- Zn2SiO5 [Imm2], (110) surface, ending in half a plane of O over ZnO: r2SCAN meta-GGA directionally averaged tensile surface stress -0.3 N/m
- cubic MgCd3O4 [P-43m], Al_Mg defect: HSE06 hybrid DFT (+1/0) level relative to the valence band maximum 1.80 eV, (+1/0) level's depth below the conduction band minimum 0.03 eV
- orthorhombic Si2(CN2)N2 [Aea2], Va_Si defect, assuming phase equilibrium with the bulk decomposition products: r2SCAN with HSE06 band edges formation energy in the -4 charge state with the Fermi level at the valence band maximum 19.84 eV
- cubic YAg [Pm-3m], (110) surface plane, terminated by YAg over YAg: r2SCAN meta-GGA work function φ 3.35 eV
- cubic Ba6Mg23 [Fm-3m], neutral Va_Ba defect, Ba-rich limit: r2SCAN meta-GGA E_f 2.00 eV
- 6H-perovskite Ba3ZnRu2O9, (10-10) surface plane, terminated by a half-occupied layer of Ba2Zn2 over O, from the bulk band edges: HSE06 hybrid DFT valence band maximum below the vacuum level 5.22 eV
- orthorhombic WO(PO4) [Pna21], (100) surface plane, terminated by O over P: r2SCAN+U energy of filled surface states above the top of the valence band 0.11 eV, directionally averaged tensile surface stress 0.7 N/m
- monoclinic ZrO2, Mg_Zr-Al_Zr complex: r2SCAN meta-GGA (remark: the host may rearrange around Al_Zr–Mg_Zr(-1)) metastable (-1/-2) level relative to the valence band maximum 1.36 eV
- delafossite AgRhO2, (10-11) surface plane, terminated by a half-occupied layer of Ag over O, from the bulk band edges: r2SCAN meta-GGA E_vac − E_CBM 4.72 eV
- NaCa2IO6 [P21/c], N on O's site, site 4e at 0.18 0.17 0.45, in equilibrium with the phases into which the crystal would decompose: r2SCAN with HSE06 band edges formation energy in the +1 charge state with the Fermi level at the valence band maximum 3.63 eV, formation energy in the 0 charge state with the Fermi level at the valence band maximum 5.06 eV, formation energy in the -1 charge state with the Fermi level at the valence band maximum 7.70 eV
- trigonal NiAuBi2 [P-3m1], (10-11) surface plane, terminated by Ni over Bi and, on the other side, terminated by Bi over Au: r2SCAN meta-GGA averaged surface energy E_surf 0.73 J/m2, mean tensile surface stress averaged over in-plane directions 0.4 N/m
- beta-Ga2O3 [C2/m], Zr_Ga-Hf_Ga complex: HSE06 hybrid DFT Eb (Fermi level at the host's own trapped hole's level, positive if bound) -0.28 eV, Eb (EF = Ev + Eg/2, positive if bound) -0.28 eV, Eb (n-type limit, EF = Ec, positive if bound) -0.28 eV, Eb (neutral defects, positive if bound) -0.28 eV